Calculations on a C atom (in C7H10HfN; bonded to 3 H and N) of the adsorbed product of the step O-Hf(C5H5)(NMe2)2* → O-Hf(C5H5)(NMeCH2)* + HNMe2 (earlier: HfCp(NMe2)3 binds at O-H and loses NMe2 as HNMe2) on α-cristobalite SiO2(101) with 4.9 single silanols per nm² (coverage 0.61 per nm²) with PBEsol ΔSCF on r²SCAN+rVV10 geometries (remark: its lab check passed, but had no case like this; the product may have lower forms) yield a BE(C 1s) relative to E_vac of the surface prior to adsorption (single-line experimental calibration) of 290.38 eV.

Calculations on a C atom (bonded to 2 H and C, and to 2 Ru of the surface; one of 2 alike) of intact adsorbed C2H4 on clean Ru(0001) surface (adsorbed at an areal density of 0.99/nm²) with RPBE ΔSCF on r²SCAN+rVV10 geometries yield a C 1s core-electron binding energy (CEBE) from EF on a scale anchored to one measured line of 284.33 eV.

With PBEsol ΔSCF on r²SCAN+rVV10 geometries, we obtain for a C atom (bonded to 2 H and 2 C; one of 2 alike) of intact adsorbed Ru(EtCp)2 on clean m-HfO2(-111) (adsorbed at an areal density of 0.76/nm²) (remark: its lab check passed, but had no case like this) a BE(C 1s) relative to E_vac of the surface prior to adsorption (single-line experimental calibration) of 290.41 eV.